DFT results

DD-PBE0 on HSE06 geometries gives an interstitial N atom adjacent to a Ta dopant on a Hf site in monoclinic hafnium dioxide in P21/c, monoclinic (charge -3, spin 1/2, about C1 symmetry, nucleus: Ta with 6 O at 1.98 to 2.33 Å and 1 N at 2.10 Å, part of the defect and with the most spin) a net spin on the atom (in its Voronoi cell) of 0.651 electrons. PBEsol on HSE06 geometries predicts that an Ag dopant on a Si site in 4H-silicon carbide (4H polytype, charge 0, spin 3/2, on the hexagonal site of Si, about C3v symmetry, nucleus: Si with 4 C at 1.85 to 1.88 Å, 3.12 Å from the atom with the most spin, mean of 3 alike) has a net spin on the atom (in its Voronoi cell) of 0.017 electrons. DD-PBE0 on HSE06 geometries predicts that substitutional S adjacent to substitutional Au in diamond cubic silicon in Fd-3m, cubic (charge 0, spin 1/2, about Cs symmetry, nucleus: Si with 4 Si at 2.32 to 2.36 Å, 3.83 Å from the atom with the most spin, mean of 2 alike) has a net spin on the atom (in its Voronoi cell) of 0.018 electrons.